DFT results

[r2SCAN-D4/SMD//B3LYP-D4] the aqueous cleavage of the Si-Cl bond of SiCl3-Cl by water (helped by HF), 3 further explicit waters, etchant at 1 mol/L, a second alternative to the lowest path found, associative path (remark: this method missed its lab check): Gibbs energy barrier at 25 °C (largest rise from the reactants or any minimum reached first) = 63.0 kJ/mol
[PBE0-D3(BJ)/SMD//B3LYP-D4] Si-Si scission by HF2⁻(aq) (Si model cluster: SiH(OH)2-SiH3), 3 extra explicit H2O, [etchant] = 1 M, associative pathway (remark: this method missed its lab check): Gibbs energy barrier at 25 °C (largest rise from the reactants or any minimum reached first) = 57.7 kJ/mol, log10 of the Eyring rate per bond in s⁻¹ (25 °C, 1 mol/L of etchant) = 2.7
[PBE0-D3(BJ)/SMD//B3LYP-D4] aqueous-phase scission of the aluminum–nitrogen bond in Al(OH)2(H2O)-NHAl(OH)2(H2O) (a molecular model for AlN) by NH3, 3 extra explicit H2O, [etchant] = 1 M, incoming ligand coordinates to the metal first (remark: this method missed its lab check; the metal has fewer neighbors than in many solids, so may react far more easily than its film; the metal may hold too few waters; ωB97M-V's barriers on metals are below measured ones; forms with a further bridge, which can be much lower, were left out): Gibbs energy barrier at 25 °C (largest rise from the reactants or any minimum reached first) = 68.6 kJ/mol, log10 of the Eyring rate per bond in s⁻¹ (25 °C, 1 mol/L of etchant) = 0.8
[ωB97M-V/C-PCM//B3LYP-D4] OH⁻-induced Si–Si bond breaking in SiH(OSiH3)2–SiH3 in water (cluster model for native silicon oxide), 3 extra explicit H2O, [etchant] = 1 M, associative pathway (remark: this method missed its lab check; rough, as its top isn't a saddle): Gibbs energy barrier at 25 °C (largest rise from the reactants or any minimum reached first) = 47.1 kJ/mol, log10 of the Eyring rate per bond in s⁻¹ (25 °C, 1 mol/L of etchant) = 4.5